Calculated properties

* clean Ir(111), band of the symmetric Ir-N stretch of N bonded to two C and two Ir (mixed with the skeletal bend at Si bonded to three C and Ir; one mode per cell) at the reacting site before the step SiMe3* → SiMe2* + Me* (earlier: SiMe3(NMe2) dissociates at its bond to NMe2), simulation cell of 1.0 nm²: DFT (PBEsol) average length of the stretching bonds 2.119 Å
* conversion of adsorbed SiH2SiH2 to 2 SiH2 adsorbates on the (210) surface of HfSi (Si-terminated, axis order b < c < a): harmonic transition-state theory on r²SCAN+rVV10//rev-vdW-DF2 (remark: the same calculation in rev-vdW-DF2 missed its lab check on barriers) base-10 logarithm of the forward reaction rate constant in s⁻¹ at 200 °C 2.8, base-10 logarithm of the forward reaction rate constant in s⁻¹ at 300 °C 4.6, base-10 logarithm of the forward reaction rate constant in s⁻¹ at 400 °C 5.8, log10 of the site-normalized backward rate constant in s⁻¹ at unit coverages, 300 °C 7.3
* the gas-phase ion-pair formation e⁻ + W(CO)4(thf) → W(CO)4⁻ + THF⁺ + e⁻, thf: tetrahydrofuran: B2GP-PLYP-D3(BJ)//ωB97X-D3(BJ) (remark: not checked against measurements) minimum energy thermochemically required for the reaction at 0 K 9.07 eV
* initially bare Si0.5Ge0.5(100), with buckled dimers (p(2×2)), after adsorbing 4.9 Cl per nm², reaction 1/2 Cl2(g) → Cl(surface), 1.23 nm² cell: r²SCAN+rVV10 (remark: this method missed its lab check on metals; one random arrangement of the alloy) coverage-averaged reaction energy, 0 → this coverage -2.54 eV, mean differential reaction energy over the coverage step from 3.3 per nm² to this coverage -2.40 eV
* alpha-cristobalite SiO2 (101) surface carrying 4.9 × 10¹⁴ single silanols/cm², band of the Ru-O stretch of OH bonded to Ru (mixed with the skeletal bend at C bonded to O and Ru; skeletal bend at Ru bonded to two C and three O; one mode per cell) at the reacting site after the step O-Ru(C5H5)(CO)2* + H2O → O-Ru(OH)(CO)2* + CpH (earlier: RuCpEt(CO)2 binds at O-H and loses Et as C2H6), simulation cell of 1.6 nm²: DFT (PBEsol) (remark: such values missed their lab check in r2SCAN+rVV10; the product may have lower forms; less sure, as it couples to atoms that were held) harmonic normal-mode frequency 499 cm⁻¹
* Ru impurity in a Σ7 [-111](321) symmetric tilt boundary of BCC Mo, substitutional at Mo site, 5.38 solute atoms/nm²: r2SCAN meta-GGA (remark: the solute changed the boundary's structure) shortest ruthenium-molybdenum distance 2.47 Å, nearest-neighbour Ru–Ru spacing (minimum) 2.73 Å, ruthenium solute charge by Bader partitioning -0.82 e, grain boundary expansion relative to the clean boundary, measured along the boundary normal -0.17 Å
* borosilicate glass with four B to 15 Si (modelled as Si30B8O72), reaction B-O + HCl → B-Cl + H-O of one molecule with one B-O bond, at one 1.36 Å bond picked as typical, with the attacked B bonded to 3 O, and the leaving O to 1 B and 1 Si at an angle of 143° to the bond: r²SCAN on r²SCAN+rVV10 geometries (remark: the same calculation in r2SCAN+rVV10 missed its lab check on reaction energies; the glass is a bond-switching model) net reaction energy E_rxn (reference: molecule in vacuum and empty glass matrix, negative values favorable) 0.89 eV
* aqueous-phase scission of the Si-O linkage by H2F3⁻ in the Si(CH3)2(OH)-OSi(OH)3 cluster representing an organosilicate low-κ dielectric, 3 extra explicit H2O, [etchant] = 1 M, associative pathway: LC-ωPBE-D3(BJ)/SMD//B3LYP-D4 (remark: this method missed its lab check; the change with temperature is unreliable) log₁₀(k_TST/s⁻¹) per bond (80 °C, [etchant] = 1 M) 0.1
* the aqueous cleavage of the In-P bond of In(OH)2(H2O)-PH2 (a cluster model of InP) by HF, 2 further explicit waters, etchant at 1 mol/L, a path on which the metal first binds the new group: ωB97M-V/SMD//B3LYP-D4 (remark: this method missed its lab check; the metal has fewer neighbors than in many solids, so may react far more easily than its film; the metal may hold too few waters; ωB97M-V's barriers on metals are below measured ones) in vacuo electronic energy contribution to the free energy of activation at 25 °C 149.2 kJ mol⁻¹, continuum solvation component of the Gibbs free energy barrier at 25 °C -42.3 kJ mol⁻¹, zero-point energy contribution to the Gibbs free energy of activation at 25 °C -13.8 kJ mol⁻¹, thermal correction to ΔH‡ at 25 °C (ZPE not included) -1.6 kJ mol⁻¹, entropy term (-TΔS) of the free energy barrier at 25 °C 4.2 kJ mol⁻¹
* wet-etch step in which HF and H3O⁺ in water jointly break the Ti-O bond of the TiO2 cluster model TiF3-OTi(OH)3, explicit solvation by 3 extra waters, 1 molar etchant in preassociated form, bond from metal to entering group formed first: LC-ωPBE-D3(BJ)/SMD//B3LYP-D4 (remark: this method missed its lab check; includes the metal's uptake of water; the metal may hold too few waters; forms with a further bridge, which can be much lower, were left out) ΔG of the reactant complex vs. separated reactants (25 °C) -49.1 kJ mol⁻¹, Gibbs free energy of the intermediate (bond intact, new non-water ligand on the metal) relative to the separated reactants at 25 °C -74.4 kJ mol⁻¹, Gibbs free energy of the product complex relative to the separated reactants at 25 °C -60.3 kJ mol⁻¹
* reaction Sc(Me-amd)3* → Sc(CH3NC(CH3)NCH2)(Me-amd)2* + H* on Al/Sc-terminated Al3Sc(111) precovered with 15.3 Al per nm², 2.03 nm² cell, Me-amd: N,N'-dimethylacetamidinate: rev-vdW-DF2 (remark: this method missed its lab check on clean surfaces' barriers; the surface itself rearranges; the layer rearranges into a higher form than its reference, and a lower one may exist) energy barrier for the surface reaction from the adsorbed initial state 1.60 eV, transition-state energy referenced to the vapor-phase reactant -1.49 eV
* a-InGaZnO (In:Ga:Zn = 4:1:1), O atom (neighbours Zn at 1.95 Å (which has 4 O), Zn at 1.99 Å (4 O), In at 2.07 Å (5 O), In at 2.20 Å (6 O)), quenched structure 6, no defects: r2SCAN meta-GGA (remark: not checked against measurements; a learned potential made the glass) O 1s binding energy shift in the initial-state approximation, relative to the O mean in the pristine film 0.19 eV
* O-vacancy–2H complex near the interface of a Si4O5N2 overlayer on Si(001), z = 1.5 Å into amorphous Si4O5N2, with z = 0 at interface 1: r2SCAN meta-GGA (remark: one site in one model; one charge is only metastable; its depth differs with its charge; the same calculation in HSE06 missed its lab check) thermodynamic transition level ε(+1/0) relative to the Si valence band maximum -1.57 eV
* sapphire (alumina), Mg_Al-N_O pair, charge -1, spin 1/2, about C1 symmetry, nucleus: O with 4 Al at 1.85 to 1.97 Å, 2.66 Å from the atom with the most spin: r²SCAN on HSE06 geometries ¹⁷O quadrupole coupling constant 2.20 MHz, ∫(ρ↑ − ρ↓) dV over the atom's Voronoi cell 0.029 electrons
* hydroxylated monoclinic ZrO2(-111), with 4.5 bridging OH per nm², C atom (bonded to 3 H and N; one of 8 alike) of intact adsorbed Sn(NMe2)4, coverage 0.75 per nm²: r²SCAN ΔSCF on r²SCAN+rVV10 geometries (remark: not checked against measurements; a bond of the surface opens) C 1s core-level shift (CLS) referenced to C with 3 H and one N as bonded neighbors in the isolated Sn(NMe2)4 molecule -1.20 eV, initial-state term of the carbon 1s core-level shift (CLS), taking carbon bonded to 3 H and N in an isolated Sn[N(CH₃)₂]₄ molecule as zero 0.10 eV, final-state contribution to the C 1s core-level shift vs. C bonded to 3 H and N in gas-phase Sn(NMe2)4 -1.30 eV
* platinum dialuminide in Fm-3m, sulfur hopping between interstitial positions, ground state S on a Pt site with the Pt atom pushed out, 1 bar S2, dilute limit, no compound formation: PBEsol + harmonic transition-state theory on rescaled r²SCAN geometries and vibrations (remark: not checked against measurements; the lowest interstitial has a host atom off its site, which may take a high barrier to reach; in the undisturbed crystal it would dissolve less, bind to vacancies much more strongly and perhaps move faster; beyond the dilute limit, so only a formal value) common logarithm of the permeability coefficient in atoms per metre per second at 100 °C 1.5, common logarithm of the permeability coefficient in atoms per metre per second at 400 °C 8.8, common logarithm of the permeability coefficient in atoms per metre per second at 800 °C 12.2
* bare Pt(111), ordered monolayer of the amine C12H27N (R-NH2 → RNH2*, R = dodecyl): r²SCAN+rVV10 on rev-vdW-DF2 geometries (remark: not checked against measurements; a small difference, which magnifies errors) energy change per molecule added on taking the packing density from 3.75 to 4.28 per nm² (negative if energy is released) -1.0 eV, energy change per molecule added on taking the packing density from 4.28 to 5.00 per nm² (negative if energy is released) -1.5 eV
* Ti2CN in I41/amd, F trapped at a vacancy of N, F neighboring 6 Ti, incl. N vacancy formation, μ_F from HF with H2 as product, μ_N from pure N: r²SCAN+rVV10 on rescaled r²SCAN geometries (remark: not checked against measurements) energy of solution ΔE_sol (ZPE not included) 1.85 eV, impurity solution energy after r2SCAN zero-point correction 1.79 eV
* amorphous In-Ga oxide (In:Ga = 1:5), O atom (bonded to 3 In and 1 Ga; 3.18 Å from the defect) at an O vacancy holding two H (charge +2; as one H on metal and a hydroxyl; the missing O was bonded to 3 Ga; nearest metals Ga at 1.9 Å, Ga at 2.2 Å, Ga at 2.3 Å, In at 3.5 Å and Ga at 3.7 Å): r2SCAN meta-GGA (remark: not checked against measurements; a learned potential made the glass; without the cell's charged background, about 0.2 eV higher per unit of positive charge; with the core hole its sign may differ) O 1s binding energy shift in the initial-state approximation, relative to the O mean in the pristine film 0.94 eV, initial-state oxygen 1s core-electron binding energy minus that of the same atom without the defect 0.00 eV
* β-Si3N4(0001) with 6.0 F and 6.0 NH per nm², Hf atom (in C11H13Hf; bonded to 11 C, and to F of the surface) of reacted HfCp2Me2 (split into C11H13FHf (with F from the slab, with no bond to the surface) and CH3 (on Si)), coverage 0.67 per nm²: PBEsol ΔSCF on r²SCAN+rVV10 geometries (remark: not checked against measurements; other products may be lower; less sure for a transition metal in a compound) core-level Hf 4f7/2 binding-energy shift (relative to Hf bonded to 12 C in gaseous HfCp2Me2) 0.42 eV
* wurtzite aluminum nitride, Be_Al-V_Al pair, most stable geometry for each charge state: DD-r²SCAN (remark: the spin is unsure; its two charges lie on unlike sites or axes; not checked against measurements) ε(-1/0) − E_v 2.10 eV, pressure coefficient of ε(0/-1) − E_V -11 meV/GPa, shift per unit pressure of the (0/-1) trap depth measured from the conduction band edge, E_C − E_T 55 meV/GPa
* H-covered 4H-SiC(11-20), reaction SiH4(g) + H* → SiH3* + H2(g) (exchange with a surface group; the molecule's Si atom gives one of its own H atoms to the leaving group, and takes the surface's) at a surface Si atom, 1.07 nm² cell: HSE06-D3(BJ)//r²SCAN+rVV10 with a CCSD(T) cluster correction (remark: not checked against measurements) energy of adsorption of the unreacted species (exothermic taken as negative) -0.25 eV, ΔE from infinitely separated reactants to infinitely separated products 0.16 eV, energy of reaction with all products still adsorbed, relative to the isolated reactants 0.15 eV, ΔE for desorption of the volatile product 0.01 eV
* amorphous gallium-zinc oxide (5:1 Ga:Zn), H atom (of a hydroxyl; nearest O at 0.968 and 2.15 Å; its O has Ga at 1.90 Å (which has 3 O), Ga at 1.97 Å (5 O)) at interstitial H (charge -1; as a hydroxyl; nearest metals Ga at 2.4 Å, Ga at 2.5 Å, Zn at 2.8 Å, Ga at 2.9 Å and Ga at 3.0 Å): HSE06 on r²SCAN geometries (remark: such values missed their lab check, which had only other elements; a learned potential made the glass; metals trap two of the electrons; includes a lasting rearrangement of the glass) C_Q (e²qQ/h) of ²H 0.289 MHz, electric field gradient asymmetry parameter 0.05
* Zr interstitial in a-ZrB2, initial guess: largest voids, structure relaxed, mean across sites: PBEsol on r²SCAN geometries (remark: the same calculation in r2SCAN missed its lab check; a learned potential made the glass; the glass settled further at some sites; single hops understate the barrier to diffusion) energy barrier of the most facile single hop 2.49 eV, E_sol at the saddle point of the easiest hop, referenced to bulk Zr 2.92 eV